Formula & Symmetry & Theory & Remark & Calculated least direct gap [eV] \\
\hline
BiNOF$_{6}$ & R3, No. 146 & HSE06 & - & 4.67 \\
KSmO$_{2}$ & R-3m, No. 166 & HSE06 & 4f levels left out & 5.41 \\
Pr$_{3}$HfAs$_{2}$F$_{7}$ & P-3m1, No. 164 & HSE06 & 4f levels left out & 1.35 \\
hexagonal La2O2S & P-3m1 & r2SCAN+rVV10 & - & 3.54 \\